compound	symmetry	system	theory	E_strained − E_unstrained [meV atom⁻¹]	average in-plane stress (tensile positive) [GPa]
magnesium sesquicarbide	Pnnm	biaxially strained by -3.6% in the (001) plane	LDA	19.56	-6.965